With rev-vdW-DF2//r2SCAN+rVV10, we obtain for atomic S adsorbed on Si(111), with one H on each top Si atom (coverage 0.87 per nm²) (remark: not checked against measurements; at best metastable, as a reacted form is lower in r2SCAN+rVV10; a bond of the surface opens) an E_slab+ads − E_slab − E_ads,free of -3.05 eV. With rev-vdW-DF2, we obtain for BHCl2 on Ir(111) (remark: this method missed its lab check; some starts fell apart, so it may be short-lived) a chemisorption or physisorption energy (negative if bound) of -1.30 eV and a reaction energy to form it from the gases HCl, BH3 and H2 of -3.08 eV. With vdW-DF2, we obtain for AlH3(NMe3) adsorbed on Ru(0001), with a quarter layer of O in hcp hollows (2×2) (not dissociated, surface concentration 0.99E14 cm-2) (remark: not checked against measurements; at best metastable, as a reacted form is lower in r2SCAN+rVV10) an E_slab+ads − E_slab − E_ads,free of -1.49 eV. Calculations on 2,2,6,6-tetramethyl-3,5-heptanedione (enol) adsorbed on bare Cu(111) (coverage 0.67 per nm², intact) with r2SCAN+rVV10 (remark: this method missed its lab check) yield an E_slab+ads − E_slab − E_ads,free of -1.02 eV.